a-InGaO (In:Ga = 2:1), O atom (bonded to 4 In; 2.10 Å from the defect) at an O vacancy (charge +2; the missing O was bonded to 4 In; nearest metals In at 2.2 Å, In at 2.3 Å, In at 2.3 Å, In at 2.5 Å and In at 3.6 Å) | DFT-r2SCAN (remark: not checked against measurements; a learned potential made the glass; without the cell's charged background, about 0.2 eV higher per unit of positive charge; with the core hole its sign may differ) | O 1s BE shift (initial state only) vs. mean O BE of the defect-free film: 0.42 eV | change in the atom's initial-state O 1s binding energy on introducing the defect: 0.78 eV
quartz (SiO2) (space group P3221), complex of copper in an interstitial position and carbon replacing oxygen, spin magnetic moments of 2 and 1 μB in charge states +1 and 0, respectively | HISS (remark: the spin is unsure; this method missed its lab check) | (+/0) thermodynamic transition level above the valence band edge: 3.82 eV | (+/0) thermodynamic transition level below the conduction band edge: 5.15 eV
the reactant complex of the gas-phase ligand exchange AlHF2 + BH3 → AlH2F + BH2F, singlet | r2SCAN-D4//ωB97X-D3(BJ) (remark: not checked against measurements) | enthalpy relative to the separated reactants at 298 K: -166.6 kJ mol⁻¹
NH2 on Mo(321) at an initial Cp coverage of 2.4 nm⁻², slab area 1.67 × 10⁻¹⁴ cm² per cell | rev-vdW-DF2 (remark: this method missed its lab check on clean surfaces; the layer rearranges into a lower form than its reference; the clean surface's cell may differ in width) | adsorption energy relative to that on the clean surface (positive = destabilized): 0.33 eV